Simulation summary

PBE run on ZrBrCl (space group P4/nmm), (100) surface, 9.3 Å film finished: density of states within about 0.2 eV of the Fermi level = 0.920 states/eV per atom
PBE run on orthorhombic manganese phosphide (001) surface, t_film = 5.9 Å finished: density of states within about 0.2 eV of the Fermi level = 0.808 states/eV per atom, spin polarisation near the Fermi level = -36.92 %, largest spin moment on one atom = 2.355 μB